First-principles data

Compound, Symmetry, System, Theory, Computed bandgap energy [eV], observed
Cs₃RbPt₂Bi₄, "Amm2, no. 38", -, evGW0@PBEsol, 0.8, -
MoVSe4, Pm, -, rev-vdW-DF2, 0.0, -
MnCo₂Zn, "Fm3̄m, no. 225", -, hybrid DFT (HSE06), 0.0, -
VW (111), "Fd3̄m, no. 227", 14.1 Å slab, hybrid DFT (HSE06), 0.0, -
Zr₄PtIn₂Ga, "I4/mmm, no. 139", -, hybrid DFT (HSE06), 0.0, -
Cd2SnGeP4, I-4, "(100) surface, 14.5 Å film", hybrid DFT (HSE06), 1.4, -
CaMgS2, Cmcm, "(001) surface, 8.2 Å film", HISS, 4.6, -
ZnInSn (110), "F4̄3m, no. 216", 4.6 Å slab, DFT-PBEsol, 0.0, -
ordered In₀.₆₂₅Ga₀.₃₇₅, "Fmmm, no. 69", -, DFT-PBEsol, 0.0, -
Zr4CoPt, P4/mcc, "(101) surface, 8.3 Å film", v2-sregTM, 0.0, -
HfFeRhAl, -, "thin film exposing the (110) face, thickness ≈ 9 Å, Tl substituted for the outermost Al", HSE12, 0.0, -
La2Pt3NiIn2, P3m1, -, r²SCAN+rVV10, 0.0, -
TaNbNi2Si4, P4mm, -, hybrid DFT (HSE06), 0.0, -
Al2O3, C2/c, "(010) surface, 5.7 Å film", HSEsol, 5.1, "bulk Al2O3 (α, R-3c): band gap = 8.8 eV (direct)"
Sr₂GaSbP (010), "P2₁/m, no. 11", 8.8 Å slab, hybrid DFT (HSE06), 1.2, -
Mg₂GeO₄ (010), "Pbam, no. 55", 13.5 Å slab, hybrid DFT (HSE06), 5.1, "Mg2GeO4 (spinel, Fd-3m): optical gap = 5.1 eV (film, spectroscopic ellipsometry)"